DFT results

GLLB-SC gives Mg$_{3}$In$_{2}$P$_{4}$ (#15) (pressurized to 6 GPa) a calculated direct band gap of 2.087 eV.

r2SCAN+rVV10 predicts that VZr$_{3}$Se$_{5}$Te$_{3}$ (#156) (in the unit cell of VPt$_{3}$Se$_{5}$Te$_{3}$) has a density of states within about 0.4 eV of the Fermi energy of 0.371 states/eV per atom, a spin polarization near E$_{F}$ of 40.12 % and a max. atomic spin moment m$_{s}$ of 1.744 μB.